Simulation summary

LAK run on V_O in an amorphous-Al2O3 stack between TiN(001) electrodes, 3-fold Al-coordinated site in a-Al2O3, 6.8 Å from the electrode's outermost plane at interface 2, 8.6×10¹³ cm⁻² (remark: one site in one model; not checked against measurements) finished: scavenging energy to move this site's O into the electrode (negative if favourable) (on an inner site of the electrode's N, which is pushed towards the interface or into it) = 5.89 eV